An O atom (bonded to 3 In at 2.01 to 2.21 Å) in amorphous In-Ga-Zn oxide (In:Ga:Zn = 3:1:2) (defect-free, quenched sample 5) was studied in HSE06 on r²SCAN geometries (remark: such values missed their lab check; a learned potential made the glass), where its ¹⁷O NMR quadrupolar coupling parameter C_Q equals 4.61 MHz.
Within HSE06 on r²SCAN geometries, an O atom (bonded to 1 Ga and 2 Zn; 3.16 Å from the defect) at an O vacancy holding one H (charge -1; as H on metal; the missing O was bonded to 1 Ga and 2 Zn; nearest metals Ga at 1.8 Å, Zn at 2.1 Å, In at 2.5 Å, Zn at 3.0 Å and Zn at 3.4 Å) in amorphous InGaZnO₄ (remark: such values missed their lab check; a learned potential made the glass; metals trap two of the electrons, and in HSE06 such forms are almost never as stable as charge +1; includes a lasting rearrangement of the glass) is found to have a ¹⁷O NMR quadrupolar coupling parameter C_Q of 5.45 MHz.
Within LAK on r²SCAN geometries, an O atom (bonded to 2 In and 2 Zn; 3.43 Å from the defect) at interstitial H (charge -1; as a hydroxyl; nearest metals Ga at 2.3 Å, Zn at 2.5 Å, In at 2.7 Å, In at 2.8 Å and Zn at 2.8 Å) in amorphous mixed oxide of indium, gallium and zinc in the atomic proportions 2:1:1 (remark: such values missed their lab check; a learned potential made the glass; it may ionize in a larger cell; metals trap two of the electrons, and in HSE06 such forms are almost never as stable as charge +1; includes a lasting rearrangement of the glass) is found to have a ¹⁷O NMR quadrupolar coupling parameter C_Q of -3.08 MHz.
Within r2SCAN meta-GGA, an O atom (bonded to 1 In, 1 Ga and 1 Zn; 1.72 Å from the defect) at interstitial H (charge -1; as a hydroxyl; nearest metals Zn at 2.4 Å, Zn at 2.6 Å, Zn at 2.6 Å, Ga at 2.7 Å and In at 2.7 Å) in amorphous mixed oxide of indium, gallium and zinc in the atomic proportions 1:1:4 (remark: such values missed their lab check; a learned potential made the glass; the structure isn't a minimum in HSE06; it may ionize in a larger cell; metals trap two of the electrons, and in HSE06 such forms are almost never as stable as charge +1) is found to have a ¹⁷O NMR quadrupolar coupling parameter C_Q of 4.46 MHz and an electric field gradient asymmetry parameter of 0.85.